DFT results

Q: What does DD-PBE0 on HSE06 geometries give for the In–vacancy complex (In_{Ga}–V_{N}) in gallium nitride (charge 0, spin 1/2, about Cs symmetry, nucleus: Ga with 3 N at 1.95 Å, with the most spin) (remark: the isotropic part lacks core polarization)?
A: The isotropic ⁶⁹Ga hyperfine coupling a is 1220 MHz and the axial ⁶⁹Ga hyperfine coupling b (A∥ = a + 2b) is 55.4 MHz.

Task: estimate the PBEsol on HSE06 geometries result for vanadium (V, which isn't a vacancy) on Ga's site in beta-Ga2O3 (space group C2/m) (charge +1, spin 1/2, on the Ga site with 6 O at a mean 2.00 Å, about Cs symmetry, nucleus: Ga with 6 O at 1.93 to 2.08 Å, 3.07 Å from the atom with the most spin, mean of 2 alike) (remark: the isotropic part lacks core polarization).
Answer: isotropic ⁶⁹Ga hyperfine coupling a 146 MHz and axial ⁶⁹Ga hyperfine coupling b (A∥ = a + 2b) 2.51 MHz